Formula, Symmetry, System, Functional, Electron effective mass [m_e]
alpha-V2O5, Pmmn, -, HSE06+D3(BJ), 3.05
SbNO, I212121, "under uniaxial strain of -4.5% in the [001] direction, other dimensions fixed", HLE17, 0.66
Rb3KIn4As4H4, R3m, -, r2SCAN, 0.10
ferroelectric LiTaO3, R3c, +1.12% shear strain between [0001] and [11-20], PBEsol, 0.92